DFT results

Bi2O6Zn [Pnnm] / r2SCAN / power reflection coefficient at 589 nm 24.33 % / Im(ñ) at 589 nm 0.853 / refractive index at a wavelength of 193 nm 1.910 / Im(ñ) at 193 nm 0.610
BCo [Pnma], +1.5% biaxial (100) strain at constant perpendicular cell length / r2SCAN / power reflection coefficient at 589 nm 60.03 % / refractive index at a wavelength of 589 nm 2.995 / Im(ñ) at 589 nm 3.744 / refractive index at a wavelength of 193 nm 2.142 / Im(ñ) at 193 nm 1.918
Na2S4SnZn [I-42m] / HSE06 / power reflection coefficient at 589 nm 13.88 % / refractive index at a wavelength of 589 nm 2.188 / Im(ñ) at 589 nm 0.000 / refractive index at a wavelength of 193 nm 2.472 / Im(ñ) at 193 nm 1.276
S3Si2 [P-31m] / TM / power reflection coefficient at 589 nm 29.31 % / refractive index at a wavelength of 589 nm 3.306 / Im(ñ) at 589 nm 0.407 / refractive index at a wavelength of 193 nm 2.464 / Im(ñ) at 193 nm 2.622
CrMo2N4Nb [P3m1], in the HfMo2CrN4 lattice / r2SCAN / power reflection coefficient at 589 nm 59.08 % / refractive index at a wavelength of 589 nm 2.628 / Im(ñ) at 589 nm 3.539 / refractive index at a wavelength of 193 nm 2.333 / Im(ñ) at 193 nm 1.669
Nb2VSi2 [P4/mbm] / SCAN / power reflection coefficient at 589 nm 52.01 % / refractive index at a wavelength of 589 nm 3.252 / Im(ñ) at 589 nm 3.005 / refractive index at a wavelength of 193 nm 2.157 / Im(ñ) at 193 nm 2.319
Ni2CuIn [P4/mmm] / r2SCAN / power reflection coefficient at 589 nm 55.04 % / refractive index at a wavelength of 589 nm 2.208 / Im(ñ) at 589 nm 3.058 / refractive index at a wavelength of 193 nm 1.391 / Im(ñ) at 193 nm 1.975
TiAsTe4 [P2/m] / r2SCAN+D3(BJ) / power reflection coefficient at 589 nm 38.65 % / refractive index at a wavelength of 589 nm 2.984 / Im(ñ) at 589 nm 1.893 / refractive index at a wavelength of 193 nm 1.035 / Im(ñ) at 193 nm 1.143
CdPbSeTe [P4/nmm], P = 1 GPa / MS-B86bl (remark: doubtful) / power reflection coefficient at 589 nm 55.96 % / refractive index at a wavelength of 589 nm 5.079 / Im(ñ) at 589 nm 3.029
Ga2MgN4Sn [Pmm2] / r2SCANh (remark: doubtful: the k-mesh, or the interpolation on it, may be too coarse) / power reflection coefficient at 589 nm 17.69 % / refractive index at a wavelength of 589 nm 2.448 / Im(ñ) at 589 nm 0.086
AsB2Ga2N3 [P3m1], P = 2 GPa / r2SCAN+rVV10 / power reflection coefficient at 589 nm 71.23 % / refractive index at a wavelength of 589 nm 0.760 / Im(ñ) at 589 nm 2.732 / refractive index at a wavelength of 193 nm 1.385 / Im(ñ) at 193 nm 1.730
Nb4O5 [P42/nmc], +1.2% equibiaxial strain in (100) / r2SCAN / power reflection coefficient at 589 nm 42.92 % / refractive index at a wavelength of 589 nm 4.349 / Im(ñ) at 589 nm 1.364 / refractive index at a wavelength of 193 nm 1.865 / Im(ñ) at 193 nm 1.162
CaO6Sn2Sr [P4/mmm] / PBEsol / power reflection coefficient at 589 nm 13.77 % / refractive index at a wavelength of 589 nm 2.180 / Im(ñ) at 589 nm 0.001 / refractive index at a wavelength of 193 nm 2.432 / Im(ñ) at 193 nm 1.255
Ge2MoSi4Zr2 [C2], P = 6 GPa / r2SCAN / power reflection coefficient at 589 nm 48.27 % / Im(ñ) at 589 nm 2.258 / refractive index at a wavelength of 193 nm 1.938 / Im(ñ) at 193 nm 3.236
NiSi [Pmmn], shear strain of +1.12% between the [001] and [010] directions / r2SCAN / power reflection coefficient at 589 nm 51.94 % / refractive index at a wavelength of 589 nm 3.348 / Im(ñ) at 589 nm 2.993 / refractive index at a wavelength of 193 nm 1.888 / Im(ñ) at 193 nm 2.664 [experiment: NiSi (Pnma): refractive index = 1.541 (at 1549.8 nm, polycrystalline film)]
As2CdPb [Ama2] / r2SCAN+D3(BJ) / power reflection coefficient at 589 nm 34.51 % / refractive index at a wavelength of 589 nm 2.959 / Im(ñ) at 589 nm 1.549 / refractive index at a wavelength of 193 nm 1.192 / Im(ñ) at 193 nm 2.158
andalusite (Al2O5Si) / G0W0+BSE / power reflection coefficient at 589 nm 5.989 % / refractive index at a wavelength of 589 nm 1.648 / refractive index at a wavelength of 193 nm 1.831 / Im(ñ) at 193 nm 0.000 [experiment: refractive index = 1.64 (andalusite, at 589 nm, single value)]
TiIr [Pmma] / WC / power reflection coefficient at 589 nm 58.12 % / refractive index at a wavelength of 589 nm 4.113 / refractive index at a wavelength of 193 nm 1.072 / Im(ñ) at 193 nm 2.597
Al3Ga3N5P [Pmm2], uniaxial [010] strain of -0.5% / r2SCAN-L / power reflection coefficient at 589 nm 18.84 % / refractive index at a wavelength of 589 nm 2.531 / Im(ñ) at 589 nm 0.079 / refractive index at a wavelength of 193 nm 2.550 / Im(ñ) at 193 nm 1.914
Nb3Ru [Pm-3n] / LDA / power reflection coefficient at 589 nm 69.65 % / refractive index at a wavelength of 589 nm 3.848 / Im(ñ) at 589 nm 5.216 / refractive index at a wavelength of 193 nm 1.124 / Im(ñ) at 193 nm 2.879
CoCuLaP2 [I-4m2] / r2SCAN (remark: doubtful: it relaxed to a cell whose proportions differ from the given one's by over 8%) / power reflection coefficient at 589 nm 41.82 % / refractive index at a wavelength of 589 nm 2.445 / Im(ñ) at 589 nm 2.223 / refractive index at a wavelength of 193 nm 1.861 / Im(ñ) at 193 nm 1.884
AuNi4Ti [F-43m], P = 10 GPa / r2SCAN / power reflection coefficient at 589 nm 62.08 % / refractive index at a wavelength of 589 nm 2.800 / Im(ñ) at 589 nm 3.886 / refractive index at a wavelength of 193 nm 1.163 / Im(ñ) at 193 nm 1.764
Mg4IrPtAl2 [P-6m2], at 4 GPa / r2SCAN / power reflection coefficient at 589 nm 43.28 % / refractive index at a wavelength of 589 nm 2.850 / Im(ñ) at 589 nm 2.297 / refractive index at a wavelength of 193 nm 1.320 / Im(ñ) at 193 nm 1.728
ordered CdSe0.8Te0.2 [I4/mmm], in the Sn5Se4Te lattice / r2SCAN / power reflection coefficient at 589 nm 34.64 % / refractive index at a wavelength of 589 nm 3.585 / Im(ñ) at 589 nm 0.958 / refractive index at a wavelength of 193 nm 1.326 / Im(ñ) at 193 nm 1.438
Al4CuIr3 [P2/m] / MVS / power reflection coefficient at 589 nm 50.68 % / refractive index at a wavelength of 589 nm 2.971 / Im(ñ) at 589 nm 2.885 / refractive index at a wavelength of 193 nm 1.945 / Im(ñ) at 193 nm 1.796
SrNbF6 [Fm-3m], -1.2% uniaxial strain along [110] / r2SCAN / power reflection coefficient at 589 nm 2.752 % / refractive index at a wavelength of 589 nm 1.398 / Im(ñ) at 589 nm 0.002 / refractive index at a wavelength of 193 nm 1.727 / Im(ñ) at 193 nm 0.005
B2Ti [P6/mmm], in the InB2 lattice / r2SCAN / power reflection coefficient at 589 nm 51.80 % / refractive index at a wavelength of 589 nm 2.880 / Im(ñ) at 589 nm 2.974 / refractive index at a wavelength of 193 nm 1.493 / Im(ñ) at 193 nm 2.213
CoNi2Ta [Amm2], +3% biaxial (001) strain at constant perpendicular cell length / PBEsol / power reflection coefficient at 589 nm 63.13 % / refractive index at a wavelength of 589 nm 4.640 / Im(ñ) at 589 nm 4.304 / refractive index at a wavelength of 193 nm 1.077 / Im(ñ) at 193 nm 2.347
AlO3Ru [Pm-3m] / revTPSS (remark: doubtful) / power reflection coefficient at 589 nm 62.59 % / refractive index at a wavelength of 589 nm 1.109 / Im(ñ) at 589 nm 2.722
MoNi3 [Pmmn] / r2SCAN / power reflection coefficient at 589 nm 64.27 % / refractive index at a wavelength of 589 nm 4.895 / Im(ñ) at 589 nm 4.477 / refractive index at a wavelength of 193 nm 0.989 / Im(ñ) at 193 nm 2.108
Al3As2Ga3N4 [P3m1] / PBEsol (remark: doubtful) / power reflection coefficient at 589 nm 15.30 % / refractive index at a wavelength of 589 nm 2.209 / Im(ñ) at 589 nm 0.368
HfTiRhAg3 [P4mm] / r2SCAN / power reflection coefficient at 589 nm 51.37 % / Im(ñ) at 589 nm 2.938 / Im(ñ) at 193 nm 2.238